Calculated properties

[LDA] ordered BiTe0.5Se0.5 (P3m1) (remark: doubtful: it includes the strain energy of another functional's geometry): formation energy = -0.22 eV/atom